{"formula": "pristine Ir(111)", "case": "surface Ir atom (bonded to 9 Ir, and to C and Ru of the adsorbate; 0.2 Å above the adsorbate-free surface's top heavy atom) beside intact adsorbed RuCp2, coverage 0.98 per nm²", "xc": "r²SCAN+rVV10", "remark": "partly dissociated, with a bond stretched by over 18%; at best metastable, as a reacted form is lower", "min. Ir-Ir bond distance [Å]": 2.69, "Ir-Ir bond length (max) [Å]": 2.86, "Ir(surface)-C(adsorbate) bond distance [Å]": 2.15, "Ir(surface)-Ru(adsorbate) bond distance [Å]": 2.97}